ordered Ge0.75Si0.25 [R3m] (-2% biaxial strain parallel to (10-10)) was studied in GFN1-xTB (tight binding), where its volume equals 23.2 Å³ per atom.

yttrium aluminum nitride (YAl4N5) [Immm] was studied in AM05, where its hole mass (harmonic mean over directions) equals 0.443 m_e.

Within SevenNet-l3i5 (machine-learned potential), the Zr-Mn-Au-In compound ZrMnAuIn [P4mm] (+2% biaxial strain parallel to (110)) (remark: doubtful: it relaxed to a cell whose proportions differ from the given one's by over 8%) is found to have a volume of 18.8 Å³ per atom.

Within PET-MAD-S 1.6 (machine-learned potential), ordered ReS0.5Se1.5 [P3m1] (remark: doubtful: it includes the strain energy of another functional's geometry) is found to have an energy of formation of -0.15 eV per atom.

silver copper chloride (AgCuCl2) [P3m1] (constrained to the AgCuBr2 lattice) was studied in GGA-PBEsol, where its lowest optical phonon at the zone centre (negative if imaginary) equals -43.31 cm⁻¹.

Within GGA-PBEsol, GeSi2 [C2/m] ((001) biaxial strain, ε_∥ = +3%, ε_⊥ = 0) (remark: without LO-TO splitting) is found to have a top optical phonon of 464 cm⁻¹.

Within GGA-PBE, GeSiN2O [P2_1] (+3% biaxial strain parallel to (100)) is found to have a lattice constant a of 5.346 Å, a lattice constant b of 5.178 Å, a lattice constant c of 5.592 Å, a density of 3.497 g/cm³, a mean distance to the nearest neighbour of 1.717 Å and a shortest distance from Si to its first shell of neighbours of 1.645 Å.

Nb2Se5 [I4/mmm] was studied in SevenNet-l3i5 (machine-learned potential), where its elastic constant C11 equals 52.96 GPa, its elastic constant C12 equals 55.29 GPa, its elastic constant C13 equals 31.54 GPa, its elastic constant C33 equals 44.50 GPa and its elastic constant C44 equals 5.90 GPa.